crystal, system, functional, remark, result
F-terminated α-Al2O3(0001) (15.3 F/nm²), "ligand transfer F* + AlH(CH3)2 → H* + AlF(CH3)2, which hands H to a top Al atom (originally bonded to 3 O and 3 F), 1.37 nm² cell", r2SCAN+rVV10, -, "zero-point energy correction to the activation barrier, relative to the adsorbed state 0.03 eV; ZPVE correction to the saddle-point energy relative to isolated reactants 0.08 eV; ZPVE correction to the adsorption energy before reaction 0.05 eV; zero-point correction to ΔEr, non-interacting reactants to non-interacting products 0.06 eV"
otherwise H-terminated diamond (110) surface, "reaction C2H2(g) → C2H2* (addition to dangling bonds; one C atom bonds to each site) at two top atoms that face each other across a trough (bare C and bare C), 1.07 nm² cell", r2SCAN+rVV10, -, "ΔZPE‡ (transition state minus adsorbed state) -0.02 eV; ΔE_ZPE of the TS with respect to the separated reactants 0.00 eV; change in zero-point energy on adsorption, before reaction 0.01 eV; ΔE_ZPE of the product state, referenced to the separated reactants 0.24 eV"
clean InN(10-10), "reaction PH3(g) → PH2* + H* (dissociative adsorption; PH2 goes to the N atom and H to the In atom) at two bonded surface atoms (bare In and bare N), 1.61 nm² cell", r2SCAN+rVV10, -, "ΔZPE‡ (transition state minus adsorbed state) -0.09 eV; ΔE_ZPE of the TS with respect to the separated reactants 0.02 eV; change in zero-point energy on adsorption, before reaction 0.12 eV; ΔE_ZPE of the product state, referenced to the separated reactants 0.05 eV"
otherwise clean Ge(001)-2×1 with its in-plane lattice constant strained by +1.5%, "reaction SiH2Cl* → SiH2* + Cl* (decomposition of an adsorbed fragment; the group's Cl moves to a surface Ge atom that is three or more bonds from its site, and its Si atom bonds to a surface Ge atom that is two bonds from its site) at the two atoms of one dimer (Ge-SiH2Cl and Ge-Cl), 2.64 nm² cell", r2SCAN+rVV10, -, zero-point energy difference between transition state and initial state -0.03 eV
"RuAl(110), terrace coverage 4.0 Cl/nm²", "etch step *RuCl3 + *Cl → RuCl4(g) (the Ru is an adatom, and takes Cl from the terrace), 1.00 nm² cell", r2SCAN+rVV10, r2SCAN+rVV10's magnetism here may be an artefact, ΔZPE‡ -0.01 eV
"hydroxylated rutile SnO2(110) (4.7 terminal OH nm⁻², 4.7 bridging OH nm⁻²)", "reaction O-H* + Sn(iPr)(NMe2)3 → O-Sn(iPr)(NMe2)2* + HNMe2 (first ligand exchange), 1.29 nm² cell", r2SCAN+rVV10, sensitive to the slab's thickness, "ΔZPE‡ (transition state minus adsorbed state) 0.00 eV; ΔE_ZPE of the TS with respect to the separated reactants 0.02 eV; change in zero-point energy on adsorption, before reaction 0.02 eV"
α-cristobalite SiO2(101) surface with a single-silanol density of 4.9 nm⁻², "reaction O-WCl4* + AlEt3 → O-WEtCl3* + AlEt2Cl (ligand swap with a co-reactant; following O-H* + WCl5 → O-WCl4* + HCl; the grafted W is bonded to one O and one OH of the surface), 1.63 nm² cell", r2SCAN+rVV10, -, "ΔZPE‡ (transition state minus adsorbed state) -0.01 eV; ΔE_ZPE of the TS with respect to the separated reactants 0.00 eV; change in zero-point energy on adsorption, before reaction 0.01 eV; change in the reaction energy on including ZPE, for separated reactants going to separated products -0.01 eV"
"hydroxylated monoclinic HfO2(001), with 7.6 bridging OH per nm²", "reaction O-TaCl4* + H2O → O-TaCl3(OH)* + HCl (co-reactant's ligand exchange; following O-H* + TaCl5 → O-TaCl4* + HCl; the grafted Ta is bonded to two O of the surface), 1.06 nm² cell", r2SCAN+rVV10, -, zero-point correction to the barrier height measured from the adsorbed reactants -0.05 eV; change in zero-point energy from the separated reactants to the transition state 0.05 eV; ZPE contribution to the adsorption energy of the intact reactant 0.11 eV